First-principles data

Formula & Space group & Theory & States at the Fermi level [per eV per atom] \\
\hline
AlTi$_7$N$_8$ & Fm$\bar{3}$m, #225 & r²SCAN & 0.42 \\